Ga0.7Hf0.3O1.65 on top of 4H-SiC; r²SCAN (remark: a learned potential made the glass); insulator density: 6.27 g/cm³; insulator's optical permittivity: 3.54